Ni2Si (Pnma, #62), interstitial H diffusion by r²SCAN (remark: not checked against measurements; reaching this path from the most stable site may cost more) -> migration barrier for diffusion in three dimensions (without zero-point energy) 0.49 eV, migration barrier for diffusion in three dimensions (with zero-point energy) 0.53 eV
polycrystalline NiSi (MnP structure) interconnect line with a 0.5 nm insulating liner, AR = 2 (depth/width), T = 295 K, fully diffuse walls (p = 0), grain size equal to line width by PBEsol + a Boltzmann-Landauer line model (remark: not checked against measurements; some of the line model's inputs missed their lab checks; the grain boundaries' resistance may not be converged; the grain boundaries' resistance may depend on the cell) -> resistance per length (8 nm wide trench) 4700 Ω/μm, resistance per length (10 nm wide trench) 2370 Ω/μm, resistance per length (15 nm wide trench) 721 Ω/μm, resistance per length (20 nm wide trench) 322 Ω/μm, resistance per length (50 nm wide trench) 29.8 Ω/μm